Q: What does r2SCAN+rVV10 give for tetragonal Au₂Se [P4/nmm, no. 129] (spin polarization neglected)?
A: The E_form is 0.0 eV per atom.

Q: What does DFT-HSE06 give for Cs2BaTiSe5 [P21]?
A: The computed bandgap is 1.3 eV.

Q: What does DFT-r2SCAN give for Ni5B3 [C2/c]?
A: The net magnetic moment μ is 0.0 μB per atom.

Q: What does r2SCAN+rVV10 give for cubic Ag₅S₃ [P4̄3m, no. 215]?
A: The ρ_calc is 6.88 g/cc, the E_hull (compound itself excluded from the hull) is 214 meV/atom, the cohesive energy of the solid is 3.03 eV per atom and the total density of states (TDOS) at E_F is 0.57 per eV per atom.

Task: estimate the DFT-r2SCAN result for orthorhombic Sc₂Ta₃Ir₅ [Cmcm, no. 63].
Answer: ρ_calc 15.72 g/cc, E_hull (compound itself excluded from the hull) 92 meV/atom, cohesive energy of the solid 7.50 eV per atom and total density of states (TDOS) at E_F 0.53 per eV per atom

Q: What does DFT-HSE06 give for tetragonal SiSe₂ [I4̄2d, no. 122]?
A: The computed direct band gap is 3.33 eV, the ρ_calc is 1.95 g/cc and the E_hull (compound itself excluded from the hull) is 16 meV/atom.
In experiments on SiSe2 (phase not stated), the density is 3.665 g/cm³.

Task: estimate the DFT-r2SCAN result for Ti3Ni4Bi4 [I-42m].
Answer: E_form -0.3 eV per atom

Q: What does r2SCAN+rVV10 give for tetragonal AgCu₂AsO₄ [I4̄2m, no. 121]?
A: The ρ_calc is 6.41 g/cc, the E_hull (compound itself excluded from the hull) is 140 meV/atom, the cohesive energy of the solid is 4.01 eV per atom and the total density of states (TDOS) at E_F is 0.27 per eV per atom.

Task: estimate the DFT-r2SCAN result for tetragonal Ti₃CrC [P4/nmm, no. 129].
Answer: E_form -0.4 eV per atom

Q: What does DFT-r2SCAN give for SrMg2O3 [C2/m]?
A: The ρ_calc is 4.02 g/cc, the E_hull (compound itself excluded from the hull) is 294 meV/atom and the cohesive energy of the solid is 4.97 eV per atom.

Task: estimate the G0W0@r2SCAN result for tetragonal Be₂SiO₄ [I4̄2d, no. 122].
Answer: computed minimum direct gap minus fundamental gap from G0W0, excluding exciton binding 0.06 eV

Task: estimate the DFT-r2SCAN result for triclinic GaSb₃O₆ [P1̄, no. 2].
Answer: E_form -1.6 eV per atom